Computed values

## In3Bi3Te5Se in Cm
r²SCAN results
remark: doubtful
low-frequency dielectric constant: 76.4

## L21 NbRu₂Al, Li atom occupying a Nb lattice site (Li_Nb), 1/8 substitution
HSE results
electronic density of states near the Fermi level (within about 0.4 eV): 0.303 states/eV per atom